Computed values

| Crystal | Case | Theory | Remark | Result |
|---|---|---|---|---|
| oxygen vacancy with 2 incorporated fluorine atoms near the interface of amorphous Al2O3 on amorphous InGaZnO4 | 1.4 Å into the a-Al2O3 from interface 2 | DFT (r2SCAN) | one site in one model; a nearby site is lower; a lower state of another sort isn't counted; a lower structure may be missing; not checked against measurements | Eb relative to 2 free F atoms (positive if bound), EF at the VBM of a-InGaZnO4 6.71 eV; EB (positive = exothermic binding) from 2 atomic F, midgap EF in a-InGaZnO4 8.22 eV; total binding energy with respect to 2 isolated F atoms (positive = stable), Fermi level at the a-InGaZnO4 conduction band edge 9.73 eV |
| methylated amorphous SiO2 with 2.8 Si-CH3/nm² and 1.4 OH/nm² (model of SiOCH) | butylsilane adsorbed, in-plane cell area 1.45 nm², pressure of the gas 10 Pa | transition-state theory on HSE06-D3(BJ)//r²SCAN+rVV10 | not checked against measurements; one patch of a glass that a learned potential made; the slab may have a lower form | base-10 logarithm of the equilibrium fractional coverage of the intact adsorbate at 250 °C, without reactions -7.0 |
| CH3CHCHC adsorbed on Al-terminated RuAl(100) | - | optB88-vdW//rev-vdW-DF2 | the same calculation in rev-vdW-DF2 missed its lab check | formation energy relative to CH4(g) and H2(g) 4.14 eV |
| tetragonal (P42/nmc) HfO2 | clamped to the polar phase's (001) plane at -3% biaxial strain, in its own lowest orientation | DFT (PBEsol) | not checked against measurements | smallest pseudocubic lattice constant 4.867 Å; second-longest pseudocubic lattice parameter 5.071 Å; longest pseudocubic lattice constant 5.215 Å |